First-principles data

## Hg2PbGeP4 [I-4, no. 82]
DFT-PBEsol results
incompressibility: 65 GPa

## Na4BaAs2 [R-3m]
vdW-DF-cx results
incompressibility: 27 GPa

## CaAl2S4 [Cccm]
PET-OMAD-S (machine-learned potential) results
incompressibility: 40 GPa

## diamond (carbon)
AFQMC results
incompressibility: 453 GPa
expt.: bulk modulus = 442 GPa (diamond, isothermal)

## Cd2SiGePAs3 [P1, no. 1]
DFT-PBEsol results
incompressibility: 67 GPa

## BaCdGa [P6_3/mmc, no. 194]
DFT-HSE06 results
incompressibility: 30 GPa

## In2Ga5Sb7 [R3m, no. 160]
DFT-r2SCAN results
incompressibility: 49 GPa

## CaY2InO [P4/mmm, no. 123]
DFT-PBEsol results
incompressibility: 78 GPa

## Hf3Te5Se [R3, no. 146]
rVV10 results
incompressibility: 29 GPa

## Ga3AlAs2Bi2 [Pmm2, no. 25]
PET-OMat-S (machine-learned potential) results
incompressibility: 45 GPa

## zinc-blende aluminum arsenide
AFQMC results
incompressibility: 79 GPa
expt.: bulk modulus = 78 GPa (cubic)

## PdPtSi [F-43m]
DFT-PBEsol results
incompressibility: 208 GPa

## HfCoP [P-6m2, no. 187]
DFT-r2SCAN results
incompressibility: 202 GPa

## Ga2Al5P4Sb3 [R3m, no. 160]
DFT-PBEsol results
incompressibility: 67 GPa

## C15 TaV2
PET-OMAD-S (machine-learned potential) results
incompressibility: 179 GPa
expt.: bulk modulus = 200 GPa (C15, at low temperatures)

## LiZnH3 [R-3c, no. 167]
optB88-vdW results
incompressibility: 25 GPa

## Sr2Zn2OSe2F2 [I4/mmm, no. 139]
SevenNet-l3i5 (machine-learned potential) results
incompressibility: 65 GPa

## InGa2As3 [Imm2, no. 44]
DFT-PBEsol results
incompressibility: 63 GPa

## InGa2NSb2 [Cm, no. 8]
DFT-PBEsol results
incompressibility: 64 GPa

## Sr3SSe2 [Immm, no. 71]
PET-OMAD-S (machine-learned potential) results
incompressibility: 49 GPa

## GaAlSb2 [P2_1/m, no. 11]
DFT-r2SCAN results
incompressibility: 52 GPa

## Nb4Ni [Fmmm]
DFT-PBEsol results
incompressibility: 190 GPa

## RbKCd2P2 [P-3m1, no. 164]
PET-OMAD-S (machine-learned potential) results
incompressibility: 31 GPa

## TaNbSi3C5 [P3m1]
DFT-PBEsol results
incompressibility: 207 GPa

## HfTiAu [P4/nmm, no. 129]
DFT-HSE06 results
incompressibility: 143 GPa

## Mg2SnGeAs4 [I-4, no. 82]
PET-OMAD-S (machine-learned potential) results
incompressibility: 52 GPa

## GaAlB2N4 [Pm]
PET-OMat-S (machine-learned potential) results
incompressibility: 244 GPa

## HfTi2Zn3 [P4/mmm]
DFT-PBEsol results
incompressibility: 127 GPa

## NbVMo2 [Fm-3m, no. 225]
MACE-MPA-0 (machine-learned potential) results
incompressibility: 249 GPa

## HfMnCoGe [F-43m, no. 216]
PET-OMat-S (machine-learned potential) results
incompressibility: 199 GPa

## Ta2Pd [I4/mcm, no. 140]
PET-OMat-S (machine-learned potential) results
incompressibility: 204 GPa

## Sr2Ag [Pnnm, no. 58]
DFT-HSE06 results
incompressibility: 17 GPa